Calculated properties

| crystal | space group | system | method | remark | result |
|---|---|---|---|---|---|
| RhHf2 | P-3m1 | - | HSE06 | - | volume 18.4 Å³ per atom |
| ZrSc2MgO6 | R3 | - | PBEsol | - | lowest optical phonon frequency at Γ (imaginary shown as negative) 191.8 cm-1; relative permittivity εr (electronic contribution, averaged over directions) 4.518; directionally averaged long-wavelength refractive index 2.125; double refraction (ne − no) -0.073 |
| HfAg2 | P4/nmm | - | LDA | - | calculated E_gap 0.00 eV |
| Al4CdO7 | C2/c | - | r2SCAN+D4 | - | volume 12.1 Å³ per atom |
| CuNiRuTa | Pmmm | - | PBEsol | without LO-TO splitting | highest-frequency Γ mode without LO–TO splitting 262 cm-1 |
| V2ZrTa2N5 | P3m1 | - | r2SCAN | - | volumetric mass density 10.18 g/cm³; mean nearest-neighbour (NN) spacing 2.150 Å; cell parameter a 2.903 Å; length of lattice vector c 13.98 Å; average nearest-neighbor distance at the 6-coordinate Zr site 2.290 Å |
| Sc3InN4 | P4/mmm | +0.5% uniaxial strain along [001] | PBEsol | - | E_strained − E_unstrained 0.249 meV per atom; uniaxial stress σ (positive in tension) 1.437 GPa |
| TaRhRuCu | F-43m | - | WC | - | formation energy -0.26 eV atom⁻¹ |